ordered W$_{0.75}$Mo$_{0.25}$S$_{2}$ in Imm2, +1.6% biaxial strain in the (010) plane / GFN1-xTB (tight binding) / harmonic mean of the directional hole effective masses 0.924 m0
chalcopyrite copper aluminium disulphide in I-42d, +4.5% uniaxial strain along [100], other dimensions held / PBE+D3(BJ) / harmonic mean of the directional hole effective masses 0.740 m0 [expt.: unstrained CuAlS2 (I-42d): hole mass 1.1 m_e (single crystal, heavy holes, topmost valence band V1, from exciton translation mass 1.0-1.3, exciton reflectivity analysis)]
ordered W$_{0.5}$Mo$_{0.5}$O$_{3}$ in Cmmm / GGA-PBE (remark: doubtful: the gap is so narrow that the bands may be inverted) / harmonic mean of the directional hole effective masses 1.992 m0
alpha-PbO2-type SnO2 in Pbcn / GGA-PBEsol (remark: doubtful) / harmonic mean of the directional hole effective masses 2.209 m0
GeSi5N8 in I-4, +1.5% biaxial strain in the (001) plane / GFN1-xTB (tight binding) (remark: doubtful) / harmonic mean of the directional hole effective masses 2.533 m0
W4Se3Te5 in P3m1 / rev-vdW-DF2 / harmonic mean of the directional hole effective masses 1.553 m0
SI in Aea2 / rev-vdW-DF2 / harmonic mean of the directional hole effective masses 0.545 m0
Ge$_{2}$ZrHfO$_{6}$ in Pmm2 / r²SCAN (remark: doubtful) / harmonic mean of the directional hole effective masses 0.724 m0
ScGe$_{2}$NbO$_{6}$ in Amm2 / GGA-PBE / harmonic mean of the directional hole effective masses 0.895 m0 / G$_{VRH}$ 26.31 GPa / E$_{Hill}$ 70.99 GPa
CsTlAs$_{2}$F$_{12}$ in P-1, -3.6% biaxial strain in the (001) plane, other dimensions held / GGA-PBE (remark: doubtful) / harmonic mean of the directional hole effective masses 8.890 m0
C40 chromium disilicide, +1.2% uniaxial strain along [0001] / r²SCAN / harmonic mean of the directional hole effective masses 1.177 m0 / energy relative to the unstrained structure 2.037 meV atom⁻¹ / uniaxial normal stress (compression negative) 4.655 GPa [expt.: unstrained CrSi2 (C40, P6222): hole mass 3.2 m_e (density-of-states)]
ordered In$_{1.5}$Ga$_{0.5}$O$_{3}$ in R3, -0.75% biaxial strain in the (0001) plane / GGA-PBEsol (remark: doubtful) / harmonic mean of the directional hole effective masses 1.579 m0
Hf$_{2}$IrAgSn$_{2}$ in R3m, -1.6% uniaxial strain along [1-100] / SCAN / harmonic mean of the directional hole effective masses 0.507 m0
ScBa$_{2}$NbO$_{6}$ in P4/mmm / GGA-PBE (remark: doubtful) / harmonic mean of the directional hole effective masses 1.660 m0
lanthanum lutetium oxide (LaLuO$_{3}$) in P2$_{1}$/m / GGA-PBE (remark: doubtful) / harmonic mean of the directional hole effective masses 3.836 m0
BiSbSe$_{2}$Te in R3m / PBEsol+D3 (remark: doubtful: the gap is so narrow that the bands may be inverted) / harmonic mean of the directional hole effective masses 0.063 m0
Ga$_{2}$Al$_{2}$Sb$_{3}$As in Cm / r²SCAN / harmonic mean of the directional hole effective masses 0.131 m0
MnAl2Te4 in I-42m, +5.4% shear strain between [001] and [100] / GGA-PBE / harmonic mean of the directional hole effective masses 0.719 m0 / maximum spin magnetic moment on a single atom 4.055 μB / energy relative to the unstrained structure 5.042 meV atom⁻¹ / shear stress component 0.941 GPa
GaAlPAs in Pmm2 / WC / harmonic mean of the directional hole effective masses 0.215 m0
ordered Li$_{3}$P$_{0.5}$As$_{0.5}$ in P-6m2, +4.5% biaxial strain in the (10-10) plane, other dimensions held / optB86b-vdW / harmonic mean of the directional hole effective masses 0.459 m0 / energy relative to the unstrained structure 16.11 meV atom⁻¹ / mean in-plane stress (negative in compression) 3.610 GPa
ordered SnS$_{0.25}$Se$_{0.75}$ in Pm / vdW-DF2 (remark: doubtful) / harmonic mean of the directional hole effective masses 0.536 m0
ordered Ga$_{0.75}$Al$_{0.25}$N in Pm, at 16 GPa / GGA-PBEsol / harmonic mean of the directional hole effective masses 0.621 m0
Pb2SnTiO6 in P4/mmm / DFT-LDA / harmonic mean of the directional hole effective masses 0.454 m0
Bi$_{3}$AsSeTe$_{5}$ in Cm / r²SCAN (remark: doubtful) / harmonic mean of the directional hole effective masses 0.305 m0